Calculations on Ga on Si's site in β-Si3N4 in P63/m (charge -1, no free-carrier scattering, 1e20 defects/cm³) with PBEsol (partly with r²SCAN force constants) + T-matrix and Boltzmann transport (remark: the same calculation in r2SCAN missed its lab check on dopants that give free carriers; the defect's scattering is probably a little low; this method makes the pure crystal's conductivity far too high) yield a lattice thermal conductivity at 300 K (perpendicular to c) of 61.4 W/(m K) and a lattice thermal conductivity at 300 K (along c) of 112 W/(m K).

Calculations on interstitial C at the asymmetric 70° grain boundary (10 -6 -4 1)/(8 -6 -2 -9) in hcp Ru (site ranked 19 of 94 from the most stable by a learned potential, 0.99 solute atoms per nm²) with r²SCAN + Landauer transport (remark: this method missed its lab check on pure metals' clean boundaries) yield a specific resistance added to the clean boundary's of 0.078 fΩ m², a specific resistance of 0.838 fΩ m², a mean electron reflection probability (incident from the (10 -6 -4 1) grain) of 54.2 %, a mean electron reflection probability (incident from the (8 -6 -2 -9) grain) of 59.7 % and a Landauer conductance per area of 0.6794 ×10¹⁵ S/m².

With r2SCAN, we obtain for Si on Mo's site in Mo5Si3 in I4/mcm (the 4b Mo site) a relaxation volume (192-site supercell) of -2.7 Å³, a distance from the defect atom to the nearest Mo atom of 2.36 Å, a displacement of the Si defect atom from the center of its site of 0.19 Å and a Bader charge of the Si defect atom of 0.10 e.

Calculations on the gas-phase reaction RhI4⁻ → RhI3 + I⁻ with ωB97M-V//ωB97X-D3(BJ) (remark: not checked against measurements; a ground state's spin is unsure) yield a dissociation energy at 0 K of 2.44 eV.

With PBEsol + non-self-consistent spin-orbit coupling on rescaled r²SCAN geometries, we obtain for a free-standing 1.32 nm diameter [100] nanowire of Au in Fm-3m (32 atoms per repeat, 300 K, current along the wire) (remark: not checked against measurements) a ballistic conductance of 13.0 G₀, a ballistic conductance per cross-sectional area of 0.754 ×10¹⁵ S/m², a ratio to the bulk's ballistic conductance per area of 0.853 and a ratio to the bulk's conductivity (at the same constant relaxation time) of 0.659.

Calculations on the reaction CH3F* → CH3* + F* on Rh(111) with r²SCAN+rVV10//rev-vdW-DF2 (remark: not checked against measurements; the slab's lower magnetic state isn't used) yield a reaction energy (each species adsorbed separately) of -0.70 eV.

With HSE06, we obtain for a nitrogen atom occupying an oxygen lattice site in zircon-type hafnium silicate (charge +2, spin 1/2, about C1 symmetry, nucleus: Hf with 8 O at 2.03 to 2.49 Å, 3.4 Å from the atom with the most spin) (remark: a lower, rearranged state exists; the isotropic part lacks core polarization) a principal ¹⁷⁷Hf hyperfine value (smallest in size) of 4.26 MHz, a principal ¹⁷⁷Hf hyperfine value (middle in size) of 4.33 MHz and a principal ¹⁷⁷Hf hyperfine value (largest in size) of 7.35 MHz.

With r²SCAN on r²SCAN+rVV10 geometries, we obtain for intact adsorbed EtSH on pristine Al(111) (adsorbed at an areal density of 0.91/nm²) a work function with the adsorbate of 3.35 eV.